Computed values

(010)-oriented CaMg2S3 surface (Immm, no. 71), film thickness 13.5 Å | HISS (remark: doubtful: it includes the strain energy of another functional's geometry) | surface energy γ: 0.4 J m⁻²
(001)-oriented LiLaGe2 surface (Pnma, no. 62), film thickness 5.4 Å | r2SCAN | ionisation energy: 3.3 eV
Ti3TaWC5 (R3m, no. 160), neutral antisite Ti on the Ta sublattice (Ti_Ta), 40-atom supercell, elemental reference states | PBEsol | E_form: -0.5 eV
Cr3GaTiSe8 (R3m), neutral Se vacancy (next to 3 Cr), 26-atom cell, from the pure elements | r2SCAN | E_form: 2.4 eV
Mg2CoAl3 (P63/mmc) | r2SCAN-L | DOS within ~0.4 eV of EF: 0.512 states/eV per atom
Sn2NiF6 (P-3), sheet, 1 layer | HSE06 | ionisation energy: 7.7 eV
ordered Ga0.6Al0.4P0.6Sb0.4 (R3m, no. 160) | r2SCAN | DOS within ~0.4 eV of EF: 0.031 states/eV per atom
(100)-oriented BaVAs2O8 surface (C2/m, no. 12), film thickness 8.2 Å | vdW-DF2 (remark: doubtful: it includes the strain energy of another functional's geometry) | surface energy γ: 0.5 J m⁻²
SrIn5 (Cmmm) | MACE-MPA-0 (machine-learned potential) | lowest q = 0 optical phonon frequency ν_opt (minus sign if imaginary): 31.71 1/cm
H3SBr (R3m) | HSE06+D3 | bulk modulus: 13 GPa
ordered Ba0.5Ca0.5S (P63/mmc, no. 194), substitutional Pb on the Ca site (Pb_Ca), 1 out of 8 | PBEsol | energy of substitution: 3.3 eV
K2NiF4-type dicalcium silicate (I4/mmm, no. 139), substitutional Mo on the Si site (Mo_Si), 1 out of 5 | r2SCAN+rVV10 (remark: doubtful: the run may have ended in a false, metastable or unconverged electronic or spin state) | energy of substitution: 4.1 eV
Ag2In (Pnma) | HSE12s | DOS within ~0.4 eV of EF: 0.250 states/eV per atom
Sr2Au2Al (Fdd2), (100) surface, 10.8 Å film | MS1 (remark: doubtful: it includes the strain energy of another functional's geometry) | surface energy γ: 0.7 J m⁻²
CsGaBr4 (Pnma) | r2SCAN+D4 | theoretical electronic band gap: 4.1 eV
Cu2ZnGeTe4 (I-42m, no. 121), substitutional Re on the Ge site (Re_Ge), 1 out of 5 | r2SCAN | energy of substitution: 2.3 eV